Crystal & Case & Functional & Remark & net number of Pt atoms deposited per unit area per cycle at 100 °C [atoms/nm²] & net number of Si atoms deposited per unit area per cycle at 100 °C [atoms/nm²] & net number of Pt atoms deposited per unit area per cycle at 200 °C [atoms/nm²] & net number of Si atoms deposited per unit area per cycle at 200 °C [atoms/nm²] & net number of Pt atoms deposited per unit area per cycle at 300 °C [atoms/nm²] & net number of Si atoms deposited per unit area per cycle at 300 °C [atoms/nm²] \\
\hline
thermal ALD of PtSi on Si-terminated PtSi(011) (axes b < a < c) from Pt(CH3)3Cp, then SiH4 & doses: 10 Pa for 2 s then 100 Pa for 10 s, with 5 s purges & a mean-field microkinetic model on r2SCAN+rVV10//rev-vdW-DF2 (worse than guessing on published processes) & this model missed its lab check; the model has no sink for the precursor's carbon, so any that stays limits growth; saturation is unsure, as dense layers rebuild the surface; no growth of PtSi, with solid SiC favoured; that may be false, as this functional puts deposition too far uphill & 0.00 & 0.00 & 0.00 & 0.00 & 0.00 & 0.00 \\